Computed values

PBEsol (partly with r2SCAN force constants) + T-matrix and Boltzmann transport gives a C atom occupying a Se lattice site (CSe) in ZnSe (net charge -2 per defect, number density 1 x 10^20/cm^3, scattering by free charge carriers excluded) (remark: the same calculation in r2SCAN missed its lab check on dopants that give free carriers; the defect's scattering is probably a little low) a lattice thermal conductivity at 300 K (with only the defect's force-constant change) of 14.8 W/(m K).

r2SCAN+rVV10 gives CH₄ on clean monoclinic ZrO₂(001) (molecular adsorption, coverage 0.93 nm⁻²) (remark: the surface is metastable, as it has a lower form) a net Bader charge on the adsorbate of 0.00 e and a vacuum level shift on adsorption of -0.26 eV.

DFT-LDA gives In-doped α-PbO₂-type TiO₂ (2 In_Ti + 1 V_O per 16 f.u.) (relaxed to zero stress, lowest-energy configuration sampled) (remark: the same calculation in r2SCAN+rVV10 missed its lab check; the rutile cell can't hold a distortion that may lower it; these methods wrongly put other TiO2 phases below rutile; the α-PbO2-type cell's phonons weren't tested) an energy relative to the rutile phase of -7.2 meV per formula unit.

harmonic transition-state theory on optB88-vdW//rev-vdW-DF2 gives the reaction Ni(EtCp)2* → Ni(EtCp)* + (EtCp)* on Al/Ni-terminated NiAl(110) precovered with 12.2 Al per nm² (1.64 nm² cell) (remark: the same calculation in rev-vdW-DF2 missed its lab check on clean surfaces' barriers; DFT didn't follow the whole path; may be too fast, as any rise to the separated fragments isn't counted) a log10 of the forward rate constant in s⁻¹ (200 °C) of 4.6, a log10 of the forward rate constant in s⁻¹ (300 °C) of 6.0, a log10 of the forward rate constant in s⁻¹ (400 °C) of 7.1 and a log10 of the reaction probability per collision from the gas (300 °C) of -0.1.

RPBE on r2SCAN geometries gives Nb substituted at the Ti position in non-crystalline TiB₂ (mean value over the sites sampled) (remark: not checked against measurements; a learned potential made the glass) a substitution energy (against bulk Nb and bulk Ti) of 0.47 eV.

r2SCAN+rVV10 gives a vdW heterojunction of 1L CdCl₂ on 1L SnSe₂ with antiparallel AbC-BaC stacking order (bottom-up stacking notation, uppercase anions, strained into a commensurate 1×1 cell) (remark: not checked against measurements) an energy relative to AbC AcB stacking of 1.50 meV per unit cell, an interlayer spacing between the facing atomic planes of 3.130 Å, an electrostatic potential step (vacuum above minus below) of 71.7 mV, an interlayer shear mode of rigid layers of 14.7 cm-1, an interlayer breathing mode of rigid layers of 28.4 cm-1 and an electron transfer from the lower layer to the upper of -1.90 ×10¹² cm⁻².

r2SCAN meta-GGA predicts that Zn_Hf defect near the interface between amorphous HfO₂ and the amorphous InGaZn₄O₇ beneath it (distance to interface 2 = 1.0 Å, in a-HfO₂, O coordination number 7) (remark: one site in one model; involves a charge at which the stack's own anions bond to each other; not converged with the cell's size; the same calculation in HSE06 missed its lab check) has a transition level above valence band of amorphous InGaZn4O7 (0/-2) of 0.86 eV.

HSE06 hybrid DFT predicts that S on Si's site next to interstitial H in diamond cubic Si [Fd-3m] (charge 0, spin 1/2, about C3v symmetry, nucleus: S with 3 Si at 2.33 to 2.34 Å, part of the defect, 2.33 Å from the atom with the most spin) (remark: the cell is far too small for this state; the isotropic part lacks core polarization) has an isotropic ³³S hyperfine coupling a of 172 MHz and an axial ³³S hyperfine coupling b (A∥ = a + 2b) of 2.94 MHz.

PBEsol on HSE06 geometries predicts that a H–S defect pair (Hᵢ–S(As)) in GaAs (charge +1, spin 1/2, about C3v symmetry, nucleus: Ga with 1 H at 1.76 Å and 3 As at 2.42 Å, 3.36 Å from the atom with the most spin) (remark: this charge is never the stable one; the isotropic part lacks core polarization) has an isotropic ⁶⁹Ga hyperfine coupling a of 406 MHz and an axial ⁶⁹Ga hyperfine coupling b (A∥ = a + 2b) of 78.3 MHz.

r2SCAN meta-GGA gives a Zn atom (bonded to 3 O; to 4 O without the defect; 2.45 Å from the defect) at an O vacancy with one H 2.6 Å away (charge -1; as H on metal; the missing O was bonded to 2 In and 2 Zn; the metals nearest to the vacant site are Zn at 1.6 Å, In at 1.9 Å, In at 2.1 Å, Zn at 2.5 Å and Zn at 3.5 Å) in amorphous In-Ga-Zn-O (In:Ga:Zn = 2:1:1) (remark: not checked against measurements; a learned potential made the glass; metals trap two of the electrons, and in HSE06 such forms are almost never as stable as charge +1; without the cell's charged background, about 0.2 eV higher per unit of positive charge; with the core hole its sign may differ) an initial-state Zn 1s binding-energy shift (relative to its element's mean in the defect-free film) of 1.14 eV and an initial-state Zn 1s binding-energy shift (relative to the same atom without the defect) of 0.95 eV.

GGA-PBEsol gives Co diffusion along the Σ5 (210)[001] symmetric tilt grain boundary in fcc Ir (remark: the same calculation in r2SCAN missed its lab check) an activation energy including any defect formation (along [001]) of 2.48 eV, an activation energy including any defect formation (along [1-20]) of 3.20 eV, an activation energy in the easiest direction minus the bulk's of -1.88 eV and an activation energy in the easiest direction minus the bulk's, plus the segregation energy of -2.09 eV.

PBEsol on HSE06 geometries gives a Pb atom occupying a Zn lattice site (PbZn) in ZnO (charge +1, spin 1/2, about C3v symmetry, nucleus: Zn with 4 O at 1.95 to 2.00 Å, 3.32 Å from the atom with the most spin, mean of 3 alike) (remark: the isotropic part lacks core polarization) an isotropic ⁶⁷Zn hyperfine coupling a of -2.12 MHz and an axial ⁶⁷Zn hyperfine coupling b (A∥ = a + 2b) of 0.31 MHz.

LAK + Landauer transport predicts that Zn substituting for Al at the Σ5 (310)[001] symmetric tilt grain boundary in θ-CuAl2 (solute coverage of 1.1 nm⁻²) (remark: the same calculation in r2SCAN missed its lab check on pure metals' clean boundaries; may include another fault beside the boundary; may not be converged) has a specific resistance added to the clean boundary's of 0.010 fΩ m², a specific resistance of 0.534 fΩ m², a mean electron reflection probability of 32.7 % and a Landauer conductance per area of 0.6121 ×10¹⁵ S/m².

ωB97M-V/SMD//B3LYP-D4 predicts that the aqueous reaction of the HF₂⁻ ion with GeF₃-NHGe(OH)₃ (a model cluster for the oxidised surface of germanium nitride) that breaks the Ge–N bond (associative alternative to the lowest reaction path identified, at 1 M etchant with 3 more explicit waters) (remark: this method missed its lab check; rough, as a constrained structure stands in for a saddle) has a Gibbs energy barrier at 25 °C (largest rise from the reactants or any minimum reached first) of 48.1 kJ/mol.

ωB97M-V/C-PCM//B3LYP-D4 with no outer waters and a literature proton hydration energy gives the dissociation equilibrium [Cr(C₂H₇O₇P₂)(H₂O)₅]²⁺ ⇄ H⁺ + [Cr(C₂H₆O₇P₂)(H₂O)₄]⁺ + H₂O in aqueous medium (ligand, in any protonation state: 1-hydroxyethane-1,1-diphosphonate) (remark: the same calculation in ωB97M-V/SMD missed its lab check) a pKa at 25 °C of -12.6.

optB88-vdW//rev-vdW-DF2 predicts that the decomposition of chemisorbed or physisorbed AlH₂(CH₃) to surface-bound AlH(CH₃) and H on Al/Ru-terminated RuAl(110) (remark: the same calculation in rev-vdW-DF2 missed its lab check) has an energy of the transition state relative to the gas-phase reactant of -3.73 eV.

transition-state theory on RPBE with r2SCAN+rVV10's prefactor predicts that a single adatom of Au at a step of type A (square microfacet) on Ag(111) (remark: the same calculation in r2SCAN+rVV10 missed its lab check on barriers; only a scale, as the barrier is under 3 kT) has a rate per path of hopping on the terrace (25 °C) of 5.7e+10 s⁻¹, a rate per path of hopping on the terrace (100 °C) of 1e+11 s⁻¹, a rate per path of hopping on the terrace (250 °C) of 2.1e+11 s⁻¹ and a rate per path of hopping on the terrace (400 °C) of 3e+11 s⁻¹.

r2SCAN ΔSCF gives an O atom (neighbours Ga at 1.91 Å (which has 4 O), Ga at 2.06 Å (5 O), In at 2.24 Å (6 O), In at 2.30 Å (5 O); 2.44 Å from the defect) at an O vacancy (charge 0; the missing O was bonded to 2 In and 1 Ga; nearest metals In at 1.9 Å, In at 2.1 Å, Ga at 2.1 Å, In at 3.4 Å and In at 3.5 Å) in amorphous In-Ga oxide (In:Ga = 3:1) (remark: not checked against measurements; a learned potential made the glass; it may ionize in a larger cell) a core-level O 1s binding-energy shift (relative to its element's mean in the defect-free film) of 0.13 eV.

r2SCAN meta-GGA gives a Ge dangling bond (backed by two Ge and one O) with Sb in place of the Ge near the interface of HfO2 on Ge(001) (0.3 Å into the Ge from interface 2, the lower (001) face of Ge against HfO2) (remark: one site in one model; shallow levels aren't counted) a stable charge across the gap of Ge of 0.00 e.

LAK on r2SCAN geometries gives an In atom (bonded to 5 O at 2.10 to 2.36 Å) in amorphous InZnO_x (In/Zn = 5/1) (quenched structure 6, no defects) (remark: such values missed their lab check, which had only other elements; a learned potential made the glass) a quadrupole coupling C_Q of ¹¹⁵In of -202 MHz.

HSE06 on r2SCAN geometries predicts that an O atom (bonded to 1 In and 1 Ga; to 1 In and 2 Ga without the defect; 3.29 Å from the defect) at an O vacancy holding one H (charge +1; as H on metal; the missing O was bonded to 2 In and 1 Ga; nearest metals Ga at 1.7 Å, In at 2.2 Å, In at 2.3 Å, In at 3.6 Å and In at 3.7 Å) in amorphous InGaO_x (In/Ga = 1/1) (remark: such values missed their lab check; a learned potential made the glass) has a quadrupole coupling C_Q of ¹⁷O of 6.15 MHz.

r2SCAN with semicore states gives an O atom (bonded to 1 In, 1 Ga and 2 Zn at 1.87 to 2.32 Å) in amorphous In-Ga-Zn-O (In:Ga:Zn = 1:3:2) (quenched structure 8, no defects) (remark: such values missed their lab check; a learned potential made the glass; the sign means little, as η is near 1) a quadrupole coupling C_Q of ¹⁷O of -2.11 MHz.

GGA-PBEsol predicts that (Mg, Ti)-codoped w-AlN with Mg on 16.7% and Ti on 16.7% of cation sites (film orientation (0001), biaxial strain +3%, one Al₃₂Mg₈Ti₈N₄₈ SQS, switching path: uniform, via layered hexagonal) (remark: not checked against measurements) has a switching barrier of 44.9 meV per formula unit, an energy of the reversed state relative to the start, with the dopants left in place of -2.4 meV per formula unit and a spontaneous polarization (half the charge switched along c) of 102.4 μC/cm².

r2SCAN molecular dynamics predicts that the recoil ejection of N from the surface of N-modified Cu(111) (6.1 N nm⁻² added to the bare surface) (6.124 eV N recoil perpendicular to and away from the surface, site 0.16 Å below the outermost atom, 4 N–Cu surface bonds, cell area 0.66 nm², 0 K, one run) has a rise of the N (at 86.74 fs) of 3.53 Å and a rise of the N (at 109.2 fs) of 4.01 Å.